With r2SCAN+rVV10, we obtain for Pt₂S₃ (R-3m, rhombohedral) an average QTAIM atomic volume of Pt of 16.5 Å^3 and an average QTAIM atomic volume of S of 19.0 Å^3.
With r2SCAN+U, we obtain for NpK₄O₅ (P-1, triclinic) an average QTAIM atomic volume of K of 19.8 Å^3, an average QTAIM atomic volume of Np of 14.5 Å^3 and an average QTAIM atomic volume of O of 16.7 Å^3.
With DFT-r2SCAN, we obtain for In2Ga2Sn (P4/mbm) an average QTAIM atomic volume of In of 24.7 Å^3, an average QTAIM atomic volume of Ga of 20.5 Å^3 and an average QTAIM atomic volume of Sn of 27.9 Å^3.
With r2SCAN+rVV10, we obtain for NaInGa2Cl8 (P-3) an average QTAIM atomic volume of Na of 9.0 Å^3, an average QTAIM atomic volume of In of 32.7 Å^3, an average QTAIM atomic volume of Ga of 10.8 Å^3 and an average QTAIM atomic volume of Cl of 31.7 Å^3.